First-principles data

Crystal & Space group & Method & E − E$_{fluorite}$ [meV atom⁻¹] \\
\hline
HfO$_{2}$ & Pca2$_{1}$ & DFT (PBE) & -61.69 \\